Within LC-ωPBE-D3(BJ)/SMD//B3LYP-D4, the aqueous In–As oxidation reaction between H₂O₂ and the In(OH)₂(H₂O)–AsH₂ molecular cluster model of InAs (1 further explicit water, etchant at 1 mol/L, an alternative to the lowest path found, multistep oxidation) (remark: this method missed its lab check; the metal has fewer neighbors than in many solids, so may react far more easily than its film; the metal may hold too few waters; ωB97M-V's barriers on metals are below measured ones) is found to have a Gibbs free energy of activation ΔG‡ at 25 °C for the greatest climb from the reactants or any previously reached minimum of 140.1 kJ/mol. Within rev-vdW-DF2, the reaction Ti(CH3)Cl3* + Al* → Ti(CH3)Cl2* + AlCl* on Al-terminated γ-TiAl(110) precovered with 17.5 Al per nm² (1.37 nm² cell) (remark: this method missed its lab check on clean surfaces' barriers; only an estimate, as no saddle converged; it binds differently on the clean surface; the top lies below the separated reactants or products) is found to have a transition-state energy relative to that on the clean surface, both referenced to the gas phase of 1.49 eV. Within r2SCAN meta-GGA, cleavage on the (100) plane of CdSe (cadmium selenide) [F4̄3m, no. 216] (cleaved between atomic layers 1.53 Å apart, one surface Se-terminated and the other Cd-terminated) is found to have a broken-bond density of 10.6 per nm² and a constrained (uniaxial-strain) modulus M normal to the plane of 63 GPa. Within HSE06 hybrid DFT, the complex formed by gallium replacing silicon and a vacancy on the silicon sublattice in 4H-silicon carbide (hexagonal–hexagonal Si site pair, spin magnetic moment 1 μB at charge 0 and 2 μB at charge -1, in a higher-lying local minimum at charge -1) (remark: the same atoms are lower as another defect; may be a broken-symmetry spin state; the spin is unsure; the pair isn't bound at some charges) is found to have a (0/-) CTL above the VBM of 0.74 eV and a (0/-) CTL below the CBM of 2.40 eV. the reaction Hf(NH)Br3* → HfNBr3* + H* on Hf/N-terminated HfN(100) was studied in harmonic transition-state theory on optB88-vdW//rev-vdW-DF2 (remark: the same calculation in rev-vdW-DF2 missed its lab check on barriers), where its lg(k_fwd/s⁻¹) at 200 °C equals -4.8, its lg(k_fwd/s⁻¹) at 300 °C equals -1.7, its lg(k_fwd/s⁻¹) at 400 °C equals 0.4 and its log10 of the backward rate constant in site⁻¹ s⁻¹ at 300 °C and unit coverages equals -0.5. The complex formed by carbon replacing aluminum and a vacancy on the aluminum sublattice in α-alumina (most stable configuration of each charge state) was studied in DD-r2SCAN (remark: the supercell may bias an open shell's anisotropy; not checked against measurements), where its lowest eigenvalue of the elastic dipole tensor in charge state -1, with the Fermi level at the VBM (positive for lattice expansion) equals 3.3 eV, its second-largest principal value of the elastic dipole tensor Pij at q = -1 with the Fermi level at the valence band edge (positive sign for expansion) equals 8.5 eV and its largest principal value of the elastic dipole tensor in charge state -1 with the Fermi level at the VBM (positive for lattice expansion) equals 14.3 eV. Within r2SCAN meta-GGA, a Zn atom (bonded to 4 O; 2.37 Å from the defect) at interstitial H (charge -1; as a hydroxyl; nearest metals Zn at 2.4 Å, Zn at 2.5 Å, In at 2.7 Å, In at 2.8 Å and In at 3.0 Å) in amorphous In-Zn oxide (In:Zn = 2:1) (remark: not checked against measurements; a learned potential made the glass; metals trap two of the electrons, and in HSE06 such forms are almost never as stable as charge +1; includes a lasting rearrangement of the glass; without the cell's charged background, about 0.2 eV higher per unit of positive charge; with the core hole its sign may differ) is found to have an initial-state Zn 1s core-level binding energy shift relative to the Zn average in the defect-free film of -0.09 eV and an initial-state Zn 1s core-level shift (CLS) from the same atom's binding energy in the pristine structure of -0.06 eV. Within r2SCAN+rVV10//rev-vdW-DF2, Al(CH₃)₂Cl on CO-covered, Al-terminated RuAl(100) (CO coverage 11.2 nm⁻²) (surface cell area 1.07 nm²) (remark: the same calculation in rev-vdW-DF2 missed its lab check on clean surfaces) is found to have an adsorption energy E_ads (negative = bound) of -0.34 eV. Within LAK on r2SCAN geometries, Ge_Mg-doped MgZnO₂ (Pmc21) at 12.5% site fraction, 2.6×10²¹ Ge/cm³ (chemically ordered alloy, periodic neutral impurities, r2SCAN lattice of the undoped host, spin-orbit coupling neglected) (remark: not checked against measurements; the host is distorted throughout the cell; the valence band edge is ill-defined) is found to have a calculated Ē(Ge s, gap) − EV of 1.40 eV, a calculated minimum energy of the Ge s in-gap band above the VBM of 1.09 eV, a calculated top of the germanium s level in the band gap relative to the valence band maximum of 1.52 eV, a Ge s gap-state filling of 100 % and a percentage of the Ge s defect level within the gap projected onto Ge of 31 %. the aqueous cleavage of the Si-Sb bond of SiF3-SbH2 (a cluster model of antimony-doped silicon) by HF (associative attack at 1 molar etchant, with 3 more water molecules included explicitly) was studied in PBE0-D3(BJ)/SMD//B3LYP-D4 (remark: this method missed its lab check), where its Gibbs free energy of the product complex relative to the separated reactants at 25 °C equals -56.2 kJ/mol. Within rev-vdW-DF2//r2SCAN+rVV10, the reaction Pb(py)* + pyridine(g) → Pb(py)2* (py = pyridine) at a top Pb atom (originally bonded to 7 F) on PbF₂(111) in the β phase (1.35 nm² surface cell) (remark: not checked against measurements; a state may be metastable; crowded by its periodic images) is found to have a ligand uptake energy (negative = exothermic) of -0.16 eV. perovskite BaTiO₃:Al,Nb (1 Al_Ti + 1 Nb_Ti per 8 f.u.) (most favorable arrangement found, cell and ions relaxed, space group Cm (No. 8), referred to pseudo-cubic axes a ≤ b ≤ c) was studied in PBEsol on r2SCAN+rVV10 geometries (remark: not checked against measurements), where its average Born effective charge of Nb along the a axis equals 8.10 e, its mean Born effective charge Z*bb of Nb equals 8.10 e, its mean cc component of the Born effective charge tensor of Nb equals 6.29 e, its average Born effective charge of Al along the a axis equals 4.18 e, its mean Born effective charge Z*bb of Al equals 4.18 e and its mean cc component of the Born effective charge tensor of Al equals 4.18 e. The recoil ejection of HfCl4 from the surface of initially bare amorphous HfO2, then modified (added HCl: 7.5 per nm²) (kick along the outward normal to the group HfCl4 as a whole with ligands that it shared with its neighbours, which has 2 Hf-Cl and 2 Cl-Hf bonds to the surface and whose Hf lies 2.09 Å below the highest atom, 1.19 nm² cell at 0 K, one trajectory after a recoil of 4.046 eV) was studied in r2SCAN molecular dynamics (remark: may be off, as the trajectory didn't conserve energy well; a learned potential made the glass), where its out-of-plane translational kinetic energy of the HfCl₄ group at time 34.3 fs equals 3.09 eV, its out-of-plane translational kinetic energy of the HfCl₄ group at time 74.8 fs equals 2.03 eV, its out-of-plane translational kinetic energy of the HfCl₄ group at time 125.8 fs equals 1.29 eV, its out-of-plane translational kinetic energy of the HfCl₄ group at time 188.8 fs equals 0.81 eV, its out-of-plane translational kinetic energy of the HfCl₄ group at time 272.8 fs equals 0.38 eV and its out-of-plane translational kinetic energy of the HfCl₄ group at time 397.3 fs equals 0.29 eV. Within r2SCAN on r2SCAN+rVV10 geometries, a surface Cl atom (bonded to Ge, and to Al of the adsorbate; 0.1 Å above the adsorbate-free surface's top heavy atom) beside reacted AlMe2Cl (split into CH3AlCl2 (with Cl from the slab, on Cl) and CH3 (on Si)) on (100)-oriented Si₀.₅Ge₀.₅ in the 2×1 dimer reconstruction with one chemisorbed Cl at every dimer atom (θ = 0.82 nm⁻²) (remark: one random arrangement of the alloy; other products may be lower) is found to have a ground-state QTAIM charge of Cl of -0.63 e and a Bader charge on core-ionised Cl, counting the hole's positive charge of -0.01 e. Within DD-r2SCAN, antimony replacing hafnium in ordered Hf₀.₅Zr₀.₅O₂ [Pc, no. 7] (N↑ − N↓ equivalent to 0 μB at q = +1 and 1 μB at q = 0) (remark: one charge is never the lowest (negative U); the host also self-traps holes; such values missed their lab check) is found to have a vertical emission energy for radiative hole capture at charge state 0 of 2.44 eV and a vertical optical ionization energy, hole to the valence band, initial charge state +1 of 5.69 eV. Within rev-vdW-DF2, Co(acac)2 adsorbed on Si-terminated CoSi2(111) precovered with 2.7 N(CH3)2 per nm² (1.49 nm² cell, acac: acetylacetonate) is found to have a q_Bader(ads) of -0.68 e, a work function change upon adsorption, ΔΦ of -0.46 eV and a largest harmonic frequency of the adsorbed species of 3102 cm^-1. Within r2SCAN+rVV10, a C atom (in C5H9O2; bonded to H and 2 C) of reacted acetylacetone (enol) (turned into C5H9O2 (with H from the slab, on Si)) on α-cristobalite SiO2(101) with 4.9 Si-H per nm² (coverage 0.61 per nm²) (remark: other products may be lower) is found to have a r(C-H) of 1.08 Å, a shortest C–C bond of 1.34 Å, a largest bond length d(C–C) of 1.50 Å and a vertical distance above the highest heavy atom of the adsorbate-free surface of 3.1 Å. the reaction Al(N(CH3)2)3* → Al(N(CH3)2)2* + N(CH3)2* on Al/Ni-terminated NiAl(110) precovered with 4.3 N(CH3)2 per nm² (1.64 nm² cell) was studied in RPBE//rev-vdW-DF2 (remark: the barrier may be far too high, as the path may not begin at the reactant's lowest pose; the saddle has no imaginary mode on a rigid slab; the layer rearranges into a higher form than its reference, and a lower one may exist; the search may have missed a lower arrangement of the layer), where its apparent activation barrier, referenced to the gas-phase reactant equals 5.92 eV. An O atom (bonded to 3 In and 1 Ga; to 3 In without the defect; 3.81 Å from the defect) at an O vacancy (charge +2; the missing O was bonded to 3 In and 1 Ga; nearest metals In at 2.4 Å, Ga at 2.5 Å, In at 2.5 Å, In at 2.6 Å and Ga at 3.3 Å) in amorphous In-Ga oxide (In:Ga = 2:1) was studied in r2SCAN meta-GGA (remark: not checked against measurements; a learned potential made the glass; includes a lasting rearrangement of the glass; without the cell's charged background, about 0.2 eV higher per unit of positive charge; with the core hole its sign may differ), where its initial-state O 1s core-level binding energy shift relative to the O average in the defect-free film equals -0.10 eV and its initial-state O 1s core-level shift (CLS) from the same atom's binding energy in the pristine structure equals 0.36 eV. Interstitial phosphorus (Pᵢ) diffusion in TiSi₂ (titanium disilicide) [Fddd, no. 70] (PH₃ and H₂ both at 1 bar, dilute solution assumed and compound formation excluded, fastest-direction component, along [100] with a the short axis and c the long axis, host Si pushed off its site and replaced by P in the equilibrium geometry) was studied in r2SCAN + harmonic transition-state theory (remark: not checked against measurements; the lowest interstitial has a host atom off its site, which may take a high barrier to reach; in the undisturbed crystal it would dissolve less, bind to vacancies more strongly and perhaps move faster; one saddle of the network is mostly a move of host atoms, with an assumed prefactor; an unconverged hop may be higher), where its base-10 logarithm of the permeability in atoms per meter per second at 100 °C equals -9.8. An O atom (bonded to 3 Ga; 3.40 Å from the defect) at an O vacancy holding two H (charge 0; as two H on metals; the missing O was bonded to 2 Ga and 2 Zn; nearest metals Zn at 1.7 Å, Ga at 2.0 Å, Ga at 2.2 Å, Zn at 2.4 Å and Zn at 3.5 Å) in amorphous Ga-Zn mixed oxide with a molar Ga-to-Zn ratio of 2:1 was studied in r2SCAN meta-GGA (remark: such values missed their lab check; a learned potential made the glass), where its ¹⁷O quadrupolar coupling constant C_Q equals 7.20 MHz and its asymmetry parameter of the nuclear quadrupole interaction equals 0.45. Within HSE06 hybrid DFT, carbon replacing boron in c-boron nitride (N↑ − N↓ equivalent to 0 μB at q = +1 and 1 μB at q = 0) (remark: one charge is never the lowest (negative U); from an extrapolated curve; such barriers missed their lab check, and real ones can be far lower) is found to have a classical activation energy for electron capture at charge +1, from the CC diagram of 0.35 eV, an electron capture barrier from Marcus theory (initial charge state +1) of 0.28 eV and a Marcus barrier height for hole trapping at the defect with charge 0 of 1.34 eV. Within LAK on r2SCAN+rVV10 geometries, hexagonal 2H-MoS₂ (P63/mmc) with S sites 1.56% occupied by P (5.8×10²⁰ dopants/cm³) (periodically doped bulk layered solid, neutral dopants, cell held at the pristine r2SCAN+rVV10 size and shape, no spin-orbit interaction) (remark: not checked against measurements) is found to have a doped-to-undoped band velocity ratio at the Fermi surface, corrected for supercell band folding of 0.95, a retained spectral weight (unfolded band, Fermi surface) of 81 %, a P band character at EF of 5.1 % and a replaced-atom character of the undoped band at the Fermi surface of 0.5 %. The complex formed by carbon replacing silicon and a vacancy on the nitrogen sublattice in β-silicon nitride (3-fold Si-coordinated N site, mean distance 1.73 Å, total magnetic moment 0 μB for q = +3 and 1 μB for q = +2) was studied in DD-r2SCAN (remark: one charge is never the lowest (negative U)), where its (3+/2+) CTL above the VBM equals 1.74 eV and its (3+/2+) CTL below the CBM equals 5.22 eV. a Si dangling bond (backed by three C) near the interface of nitrided SiO2 on the polar faces of 4H-SiC (0.7 Å into the 4H-SiC from interface 1, the Si face, (0001), of 4H-SiC against nitrided SiO2, total charge 0, reaction: Si-H + HF → Si-F + H2) was studied in HISS (remark: one path at one site in one model; the products have a lower arrangement; not checked against measurements), where its final-state energy relative to the isolated neutral passivated site and gas-phase HF equals -0.87 eV. threefold-coordinated Si atom bonded to two Si and one O, close to the HfO₂/Si(001) interface (0.6 Å into the Si from interface 2, the lower (001) face of Si against HfO2, total charge 0, reaction: Si• + HCl → Si-Cl + H) was studied in LC-ωPBE (remark: one path at one site in one model; not checked against measurements), where its ΔE_rxn (separated reactants → separated products) equals 0.30 eV. Within r2SCAN meta-GGA, the complex formed by antimony replacing tin and a vacancy on the oxygen sublattice in rutile tin dioxide [P4₂/mnm, no. 136] (most stable configuration of each charge state) (remark: not checked against measurements) is found to have a lowest eigenvalue of the elastic dipole tensor in charge state +1, with the Fermi level at the VBM (positive for lattice expansion) of -3.1 eV, a second-largest principal value of the elastic dipole tensor Pij at q = +1 with the Fermi level at the valence band edge (positive sign for expansion) of -0.1 eV and a largest principal value of the elastic dipole tensor in charge state +1 with the Fermi level at the VBM (positive for lattice expansion) of 5.8 eV. The band of the C-C stretch of CH bonded to two C (mixed with the bend of CH bonded to two C and Ru; C-C stretch of CH bonded to two C and Ru; one mode per cell) at the reacting site before the step C5H5* + H* → CpH (earlier: CpH dissociates at a bond to H) on pristine Ru(0001) (cell area 1.0 nm²) was studied in rev-vdW-DF2 (remark: such values missed their lab check in r2SCAN+rVV10), where its harmonic vibrational frequency equals 1278 cm^-1. The reaction Si-O + H2S → Si-SH + H-O of one molecule with one Si-O bond in 7 at.% F-doped silica glass (SiOF) modeled as Si₃₆F₈O₆₈ (pre-reaction complex at a representative 1.61 Å Si–O bond, attacked Si coordinated by 4 O, leaving O by 2 Si at 168° to that bond) was studied in r2SCAN+rVV10 (remark: the glass is a bond-switching model), where its Bader atomic charge Q of the attacked silicon centre equals 3.28 e, its partial charge (Bader) on the leaving O equals -1.64 e, its net Bader charge on the reacting molecule's S equals 0.08 e and its atoms-in-molecules (AIM) net charge of the transferred hydrogen equals -0.02 e. The band of the antisymmetric Mo-C stretch of CH2 bonded to three Mo (one mode per cell) at the reacting site after the step Me* → CH2* + H* (earlier: Me is adsorbed alone) on pristine Mo(110) (cell area 1.1 nm²) was studied in DFT (PBEsol) (remark: not checked against measurements; the product may have lower forms), where its IR intensity per cell with the field normal to the surface equals 0.1 km/mol. gaseous SH(NMe2) (name: (dimethylamido)hydridosulfur) was studied in G0W0@ωB97X-D3(BJ)//ωB97X-D3(BJ), where its negative of the energy of occupied level 1 relative to vacuum, counted from the highest, degenerate levels grouped equals 9.4 eV, its negative of the energy of occupied level 2 relative to vacuum, counted from the highest, degenerate levels grouped equals 9.5 eV, its negative of the energy of occupied level 3 relative to vacuum, counted from the highest, degenerate levels grouped equals 12.3 eV, its negative of the energy of occupied level 4 relative to vacuum, counted from the highest, degenerate levels grouped equals 13.5 eV, its negative of the energy of occupied level 5 relative to vacuum, counted from the highest, degenerate levels grouped equals 14.3 eV and its negative of the energy of occupied level 6 relative to vacuum, counted from the highest, degenerate levels grouped equals 15.8 eV. a 5-atom Nb cluster on bare TaC(100) (lowest form found, unreacted with the surface) was studied in DFT (PBEsol) (remark: the same calculation in r2SCAN+rVV10 missed its lab check; the program warned about an electronic state), where its binding energy per atom relative to free atoms (positive = bound) equals 6.68 eV.